According to scalar-relativistic Hartree-Fock, an isolated pair of neutral Cd atoms (lowest electronic state found, head-on collision, by centre-of-mass energy) (remark: not checked against measurements) has a turning-point distance for a collision energy of 1 eV of 2.592 Å, a turning-point distance for a collision energy of 3 eV of 2.197 Å, a turning-point distance for a collision energy of 10 eV of 1.831 Å, a turning-point distance for a collision energy of 30 eV of 1.536 Å, a turning-point distance for a collision energy of 100 eV of 1.244 Å and a turning-point distance for a collision energy of 300 eV of 0.973 Å.

At the scalar-relativistic LDA level, a free pair of neutral sodium and cadmium atoms (collision: head-on, energy: CM frame, electronic state: lowest found) (remark: not checked against measurements) shows a turning-point distance for a collision energy of 1000 eV of 0.505 Å and a turning-point distance for a collision energy of 3000 eV of 0.3348 Å.

According to scalar-relativistic MP2, a free pair of neutral lutetium and gold atoms (collision: head-on, energy: CM frame, electronic state: lowest found) (remark: not checked against measurements) has a turning-point distance for a collision energy of 1 eV of 1.897 Å, a turning-point distance for a collision energy of 3 eV of 1.830 Å, a turning-point distance for a collision energy of 10 eV of 1.679 Å, a turning-point distance for a collision energy of 30 eV of 1.478 Å, a turning-point distance for a collision energy of 100 eV of 1.221 Å and a turning-point distance for a collision energy of 300 eV of 0.992 Å.

According to scalar-relativistic r2SCAN, a free pair of neutral boron and gallium atoms (collision: head-on, energy: CM frame, electronic state: lowest found) (remark: not checked against measurements) has a turning-point distance for a collision energy of 1 eV of 1.495 Å, a turning-point distance for a collision energy of 3 eV of 1.405 Å, a turning-point distance for a collision energy of 10 eV of 1.223 Å, a turning-point distance for a collision energy of 30 eV of 0.982 Å, a turning-point distance for a collision energy of 100 eV of 0.717 Å and a turning-point distance for a collision energy of 300 eV of 0.522 Å.

According to scalar-relativistic PBE0, a free pair of neutral carbon and scandium atoms (collision: head-on, energy: CM frame, electronic state: lowest found) (remark: not checked against measurements) has a turning-point distance for a collision energy of 1 eV of 1.300 Å, a turning-point distance for a collision energy of 3 eV of 1.232 Å, a turning-point distance for a collision energy of 10 eV of 1.091 Å, a turning-point distance for a collision energy of 30 eV of 0.920 Å, a turning-point distance for a collision energy of 100 eV of 0.717 Å and a turning-point distance for a collision energy of 300 eV of 0.522 Å.

According to scalar-relativistic MP2, a free pair of neutral aluminum and yttrium atoms (collision: head-on, energy: CM frame, electronic state: lowest found) (remark: not checked against measurements) has a turning-point distance for a collision energy of 1000 eV of 0.507 Å and a turning-point distance for a collision energy of 3000 eV of 0.3319 Å.

According to scalar-relativistic CCSD(T), an isolated pair of neutral Re atoms (lowest electronic state found, head-on collision, by centre-of-mass energy) (remark: not checked against measurements; lacks spin-orbit coupling, which matters here) has a turning-point distance for a collision energy of 1 eV of 1.767 Å, a turning-point distance for a collision energy of 3 eV of 1.705 Å, a turning-point distance for a collision energy of 10 eV of 1.585 Å and a turning-point distance for a collision energy of 30 eV of 1.421 Å.

At the scalar-relativistic MP2 level, an isolated pair of neutral V and Ge atoms (lowest electronic state found, head-on collision, by centre-of-mass energy) (remark: not checked against measurements) shows a turning-point distance for a collision energy of 3000 eV of 0.374 Å.